Simulation summary

Task: estimate the PBEsol result for a single O adatom on Hf(0001) (remark: the same calculation in r2SCAN+rVV10 missed its lab check on barriers).
Answer: lowest-barrier direction's hop activation energy 0.846 eV